Simulation summary

When the ZrTe(10-11)/BaNiO3(10-10) interface is calculated with r²SCAN+rVV10, the smallest cross-interface atomic separation is 1.82 Å and the interface dipole (ID) is 0.54 eV.
When Se in place of As at the interface of Al(001) on GaAs(001), ending in As (1.56×10¹⁴ per cm²) is calculated with r²SCAN (remark: an idealized interface; this method failed its lab check on Si and Ge), the Schottky barrier height change for electrons relative to the clean interface is -0.31 eV.